crystal; functional; remark; electron barrier [eV]; hole barrier [eV]
Sb2Te3 monolayer in contact with Ta2Se; r2SCAN+rVV10 with HSE06 band edges; this method failed a lab check: a barrier's change between two contacts, against spectra; -0.248; 0.982
P63/mmc Cr2AlC(0001) on P63/mmc GaS(0001); r2SCAN+rVV10 with HSE06 band edges; this method failed a lab check: a barrier's change between two metals on one substrate; 0.601; 1.68